Computed values

compound & symmetry & case & theory & remark & result \\
\hline
Sn3Pt2 & R-3c, No. 167 & (10-11) slab, 11.1 Å thick film & DFT (r2SCAN) & - & calculated energy gap 0.00 eV \\
Co3Ta2Si & P63/mmc, No. 194 & point defect Ga_Si, 1 out of 6 & DFT (r2SCAN) & - & near-Fermi-level density of states (DOS, window half-width ≈ 0.4 eV) 0.944 states/eV per atom \\
Ga2Pd2LaBa & - & slab cut parallel to the (11-20) plane, ~9 Å thick, outermost Ga replaced by Sn & HISS & - & calculated energy gap 0.00 eV \\
Al3Pt4MgCa2 & P-4m2, No. 115 & - & DFT (r2SCAN) & - & unit-cell parameter a 4.153 Å; cell length c 10.92 Å \\
CdHgS2 & P3m1 & Bi substituting for S (next to 4 Cd), 1 in 16 & DFT (LDA) & doubtful: the moment doesn't fit the electron count, so bands are partly filled on this k-mesh & total spin magnetic moment of the cell 0.667 μ_B; largest local spin magnetic moment μ_spin 0.333 μ_B \\
BiCu2Sc2 & P4/mbm, No. 127 & - & DFT (PBEsol) & without LO-TO splitting & ω_max(Γ) 249 cm⁻¹ \\
Ag4Sr2Te3S & Amm2, No. 38 & - & BEEF-vdW & doubtful & hole eff. mass (directional harmonic avg.) 0.591 m0 \\
AuTi2 & I4/mmm, No. 139 & (001) slab, 16.7 Å thick film & hybrid DFT (HSE06) & doubtful: it includes the strain energy of another functional's geometry & specific surface energy 3.22 J/m^2 \\